Simulation summary

When C2/m NbAs2(10-1) on Pa-3 PdSb2(110) is calculated with r2SCAN+rVV10, the interfacial work of separation is 1.46 J m-2, the shortest interfacial contact distance is 2.52 Å and the Φ(NbAs2) − Φ(PdSb2) is 0.297 eV.

When Nb3Te(110) [Pm-3n] deposited on ScNiSb(110) [F-43m] is calculated with r2SCAN+rVV10, the shortest interfacial contact distance is 2.45 Å and the dipole-induced potential shift at the interface is -0.348 eV.

When a PdSe2/PtSe2 van der Waals heterostructure is calculated with r2SCAN+rVV10 with HSE06 band edges (remark: this method failed a lab check: barrier for holes), the VBM of PtSe2 relative to PdSe2 is 0.140 eV.

When CaCl2(010) [Pnnm] deposited on Bi4Si3O12(110) [I-43d] is calculated with r2SCAN+rVV10, the interfacial work of separation is 0.596 J m-2, the shortest interfacial contact distance is 2.14 Å and the dipole-induced potential shift at the interface is 1.47 eV.

We ran DFT-r2SCAN on CuCdGaS3 in Cm, no. 8 and found that its magnetization M is 0.00 Bohr magnetons per atom.

When Fm-3m Rh(100) on C2/m Ga2O3(100) is calculated with r2SCAN+rVV10, the shortest interfacial contact distance is 2.33 Å and the dipole-induced potential shift at the interface is 0.571 eV.

When Cmcm CaSO4(010) on I41/a HfGeO4(001) is calculated with r2SCAN+rVV10 with HSE06 band edges, the VBM of CaSO4 relative to HfGeO4 is -0.208 eV and the CBM of CaSO4 relative to HfGeO4 is 1.77 eV.

When the Ba2OTe(001) [P4/nmm]/CdSe(110) [F-43m] heterojunction is calculated with r2SCAN+rVV10 with HSE06 band edges, the VBM of Ba2OTe relative to CdSe is 0.169 eV and the CBM of Ba2OTe relative to CdSe is 1.19 eV.